With r2SCAN+rVV10, we obtain for the etch step *RhCl + *Cl → RhCl2(g) (the Rh is an adatom, and takes Cl from the terrace) on Rh(111) at a terrace loading of 4.0 Cl/nm² (A = 0.99 nm² per surface cell) (remark: r2SCAN+rVV10's magnetism here may be an artefact) a r(Rh-Cl) at the TS, bond formed of 2.66 Å, a Rh-Cl distance at the transition state, a bond that the reaction breaks, shorter of two of 2.40 Å, a Rh-Cl distance at the transition state, a bond that the reaction breaks, longer of two of 2.64 Å and a lower bound on the magnitude of the transition-state imaginary frequency of 83 1/cm.